Simulation summary

a HCl adsorbate on Si-terminated NiSi$_{2}$(111) bearing 15.6 Ni atoms nm⁻² (periodic surface cell of 1.15 square nanometres) was studied in rev-vdW-DF2, where its q$_{ads}$ (Bader) equals 0.03 e, its adsorption-induced work function shift Δφ equals -0.30 eV and its highest unscaled harmonic adsorbate frequency ω$_{max}$ equals 2683 cm⁻¹.
Within RPBE on r2SCAN geometries, vacancy-mediated gallium diffusion in PtAl$_{2}$ (space group Fm-3m, #225) (Al-substitutional, in a pair with V_Al, rich limits at Δμ$_{i}$ = 0 or zero vacancy formation energy, whichever is reached first, without other compounds) (remark: the same calculation in r2SCAN missed its lab check; diffusion in real samples may be far faster) is found to have a Q with thermal equilibrium vacancies (Pt-rich limit) of 1.64 eV and a Q with thermal equilibrium vacancies (Al-rich limit) of 2.96 eV.
Within r2SCAN molecular dynamics, one impact of a neutral 25 eV F atom on Si(100)-(2×1) with F-saturated dimers (1 F on each dimer Si) (normal incidence, impact parameter 1.31 Å to Si (2.5 Å below the top) and 0.63 Å to another Si (3.9 Å below the top), slab at 0 K, at the instant of peak force on the projectile) (remark: one trajectory, not a mean) is found to have a force acting on the projectile of 69.1 eV/Å, a projectile distance to the closest silicon atom of 1.12 Å and a kinetic energy of the projectile of 5.68 eV.
W on Al's site in wurtzite AlN (space group P63mc) (charge 0, spin 3/2, about Cs symmetry, nucleus: Al with 4 N at 1.87 to 1.90 Å, 3.18 Å from the atom with the most spin, mean of 2 alike) was studied in r2SCAN on HSE06 geometries (remark: the ground state is unsure; the isotropic part lacks core polarization), where its a$_{iso}$(²⁷Al) equals 13.5 MHz and its b(²⁷Al) = (A$_{∥}$ − A$_{iso}$)/2 equals 0.92 MHz.
Within RPBE//rev-vdW-DF2, Rh(EtCp)(chd) adsorbed on Rh(211) precovered with 11.2 H per nm² (1.78 nm² cell, chd: 1,3-cyclohexadiene) (remark: the same calculation in rev-vdW-DF2 missed its lab check on clean surfaces; an adsorbate's ring lies on the surface, and has nearly left its metal; it binds differently on the clean surface) is found to have an adsorption energy difference from the bare surface (positive if weaker) of 0.90 eV.
A C atom (in C6H8Ir; bonded to H, 2 C and Ir; one of 4 alike) of the adsorbed product of the step O-H* + Ir(MeCp)(chd) → O-Ir(chd)* + MeCpH (chd = 1,3-cyclohexadiene) on α-cristobalite SiO2(101) with 4.9 single silanols per nm² (coverage 0.61 per nm²) was studied in PBEsol ΔSCF on r2SCAN+rVV10 geometries (remark: not checked against measurements; the product may have lower forms), where its core-level C 1s binding-energy shift (relative to C bonded to H, 2 C and Ir in gaseous Ir(MeCp)(chd), a mean over 2 such atoms) equals 0.71 eV.
Within r2SCAN, Li at the Σ5 (310)[001] symmetric tilt grain boundary in fcc Cu (substituting for Cu 1.6 Å from the boundary plane, one solute atom per 0.81 nm²) (remark: this method missed its lab check) is found to have a segregation energy relative to a substitutional site in bulk Cu (negative = favorable segregation) of -0.13 eV.
A nearest-neighbor Li$_{Zn}$–Li$_{Zn}$ pair in InGaZnO$_{4}$ (space group P2/m, #10) (ordered cation arrangement, net magnetization 0 μB (q = 0), 1 μB (q = -1), local-minimum rather than ground-state structure for q = -1) was studied in HSE06 (remark: one vibration describes it poorly; such values missed their lab check), where its effective phonon energy ħΩ in charge state 0, along the 0/-1 configuration coordinate equals 76 meV and its effective phonon energy ħΩ in charge state -1, along the 0/-1 configuration coordinate equals 43 meV.
Within PBEsol, Sn_4 supported on single-layer h-BN (best structure from the search, no reaction with the substrate) (remark: the same calculation in r2SCAN+rVV10 missed its lab check) is found to have an energy gain per atom on clustering of isolated adatoms (positive if clustering is favourable) of 2.09 eV, a detachment energy of one atom to an isolated adatom of 3.51 eV and a fragmentation energy, N → 2 + 2 atoms, both fragments adsorbed of 4.30 eV.
The band of the antisymmetric W-O stretch of O bonded to Mo and two W (one mode per cell) at the reacting site before the step MoO2Cl* → MoO2* + Cl* (earlier: MoO2Cl2 dissociates at its bond to Cl) on uncovered (110) face of tungsten (slab model with a cell area of 1.1 nm²) was studied in PBEsol (remark: not checked against measurements; other bonds also changed, which the equation doesn't show), where its infrared intensity I$_{⊥}$ (per cell, field perpendicular to the surface plane) equals 0.6 km/mol.
Within ωB97M-V/SMD//B3LYP-D4 with no outer waters, the aqueous conversion of [In(C3H4N2)3(H2O)3]³⁺ (octahedral, singlet, ligand bound by 3 ring N, protonated at ring N ×3) to [In(C3H4N2)3(H2O)2]³⁺ (trigonal bipyramidal, singlet, ligand bound by 3 ring N, protonated at ring N ×3) (balanced by liquid water; ligand, in any protonation state: imidazole) (remark: not checked against measurements) is found to have a ΔG° at 25 °C of 19.4 kJ/mol.
Within HSE06, interstitial H near the interface of pseudomorphic Ge on Si(001) (0.0 Å into the Si from interface 1, bonded to 1 Ge + 1 Si at charge +1, bonded to 1 Si at charge -1) (remark: one site in one model; this method missed its lab check) is found to have a Hubbard U of the defect level, U_eff, with q = 0 as the middle charge state of -0.46 eV.
An O atom (bonded to 3 In and 1 Zn; 3.36 Å from the defect) at an O vacancy with one H 2.3 Å away (charge -1; as H on metal; the missing O was bonded to 1 In and 3 Zn; the metals nearest to the vacant site are In at 1.5 Å, Zn at 1.7 Å, Zn at 1.9 Å, Zn at 2.4 Å and Zn at 3.4 Å) in a-InZnO (In:Zn = 1:1) was studied in LAK on r2SCAN geometries (remark: such values missed their lab check; a learned potential made the glass; it may ionize in a larger cell; metals trap two of the electrons, and in HSE06 such forms are almost never as stable as charge +1), where its NQCC C_Q for ¹⁷O equals -1.53 MHz.
Within LAK on r2SCAN geometries, an O atom (bonded to 3 Ga; 3.24 Å from the defect) at an O vacancy with one H 3.2 Å away (charge -1; as H on metal; the missing O was bonded to 3 In and 1 Ga; the metals nearest to the vacant site are Ga at 1.7 Å, In at 1.8 Å, In at 2.5 Å, Ga at 3.6 Å and Ga at 3.7 Å) in a-InGaO (In:Ga = 1:1) (remark: such values missed their lab check; a learned potential made the glass; metals trap two of the electrons, and in HSE06 such forms are almost never as stable as charge +1) is found to have a NQCC C_Q for ¹⁷O of 4.70 MHz.
Within r2SCAN, an O atom (bonded to 2 Ga and 1 Zn at 1.87 to 1.96 Å) in amorphous Ga-Zn oxide (Ga:Zn = 2:1) (defect-free, quenched sample 6) (remark: such values missed their lab check; a learned potential made the glass) is found to have a NQCC C_Q for ¹⁷O of 5.28 MHz and a quadrupolar asymmetry parameter η$_{Q}$ of 0.41.
Within PBEsol on r2SCAN geometries, vacancy-mediated germanium diffusion in TaN (space group P-6m2, #187) (substitutional on the N site, paired with V_N) (remark: the same calculation in r2SCAN missed its lab check; may not be converged with the cell's size) is found to have an extrinsic diffusion activation energy (fixed vacancy concentration) of 3.78 eV.